DFT results

We ran HISS + transition-state theory with r2SCAN prefactors on interstitial H in amorphous InGaZnO4 of low density (5.53 g/cm³) (168-atom sample no. 6) (remark: a learned potential made the glass; the activation energy is too high, to judge by measurements) and found that its log10 of the defect's diffusivity in cm²/s (at 100 °C, Fermi level at the conduction band minimum, with trapping at charge -1) is -20.0.

We ran DD-PBE0 + transition-state theory with r2SCAN prefactors on interstitial H in amorphous In-W oxide (In:W = 14:1) (156-atom sample no. 4) (remark: a learned potential made the glass; the activation energy is too high, to judge by measurements on In-Ga-Zn oxides) and found that its log10 of the defect's diffusivity in cm²/s (charge +1, at 100 °C) is -16.1, its log10 of the defect's diffusivity in cm²/s (charge +1, at 200 °C) is -13.2, its log10 of the defect's diffusivity in cm²/s (charge +1, at 300 °C) is -11.3 and its log10 of the defect's diffusivity in cm²/s (charge +1, at 400 °C) is -10.0.